DFT results

| Crystal | Space group | System | Method | Result |
|---|---|---|---|---|
| Ru3BiO6 | R3, No. 146 | neutral oxygen monovacancy (V_O) (4-fold site), 30-atom supercell, referenced to the pure elements | r²SCAN+D3(BJ) | formation energy 2.7 eV |
| (1 1 1) Ni6Sc2B surface | Fm-3m, No. 225 | t_film = 4.3 Å | DFT (LDA) | density of states within about 0.2 eV of the Fermi level 0.419 states/eV per atom |